Simulation summary

crystal & space group & method & result \\
\hline
CrFeSi2 & P21 & r²SCAN & volume 11.6 Å³/atom \\
CaScIn$_{2}$ & #123 & r²SCAN & absorption of a small sphere in water (400 to 700 nm) 16 μm²/μm³; absorption of a small sphere in water (700 to 1350 nm) 5.4 μm²/μm³ \\
Fe$_{2}$Sb$_{3}$Se & #6 & r²SCAN & electrons per atom (filled shells, Fe 3d) 6.9; band centre from the Fermi level (filled shells, Fe 3d) -2.09 eV; electrons per atom (filled shells, Sb 5s) 1.7; band centre from the Fermi level (filled shells, Sb 5s) -9.40 eV; electrons per atom (filled shells, Sb 5p) 3.3; band centre from the Fermi level (filled shells, Sb 5p) -3.22 eV \\
K$_{2}$Li$_{2}$ThO$_{4}$ & #12 & r²SCAN & electron mass (at 3° from c) 0.50 m_e; electron mass (along b) 0.57 m_e; electron mass (at 3° from the normal to the bc plane) 0.65 m_e \\
PdAu$_{2}$Sn$_{4}$ & #166 & r²SCAN & mean Bader charge (Pd) -0.57 e; mean Bader charge (Au) -0.87 e; mean Bader charge (Sn) 0.58 e \\
Sc$_{2}$Au$_{3}$Ga$_{5}$ & #36 & r²SCAN & mean Bader basin volume (Sc) 11.9 Å³; mean Bader basin volume (Au) 25.0 Å³; mean Bader basin volume (Ga) 15.9 Å³ \\
MgZrPtCu & #216 & r²SCAN & bulk modulus 136 GPa \\
PtIrO4 & Cmmm & r²SCAN & sizes of spin moments (with spin-orbit coupling, Ir) 0.31 μB \\
Na$_{2}$Te$_{4}$O$_{9}$ & #2 & r2SCAN shifted to the HSE06 gap & onset of direct absorption at 1 per μm 4.38 eV; computed onset above band gap 0.13 eV; onset of direct absorption at 10 per μm 4.53 eV; direct absorption at 589 nm 0.00 per μm; efficiency of an ideal solar cell 0.5 μm thick by direct absorption 0.0 % \\
Ca(BF$_{4}$)$_{2}$ & #15 & r²SCAN & quadrupole coupling size (B) 0.075 MHz; highest NQR line (B) 0.039 MHz \\
HgMnCl$_{6}$ & #166 & HSE06 & computed least direct gap 1.90 eV; computed band gap with spin-orbit coupling 1.83 eV \\
SrCoN$_{3}$ & #12 & r²SCAN & mean Bader basin volume (Sr) 19.0 Å³; mean Bader basin volume (Co) 15.6 Å³; mean Bader basin volume (N) 16.0 Å³ \\